Simulation summary

| Formula | Space group | System | Theory | Remark | Classical hole trapping barrier from configuration-coordinate potential energy curves, defect charge 0 before capture [eV] |
|---|---|---|---|---|---|
| monoclinic zirconia | P2₁/c | Nᵢ, spin magnetic moments of 0 and 1 μB in charge states +1 and 0, respectively, metastable in charge state +1 | r²SCAN | a lower electronic state was found; one charge is never the lowest (negative U); one vibration describes it poorly; the host also self-traps holes; such barriers missed their lab check, and real ones can be far lower | 0.00 |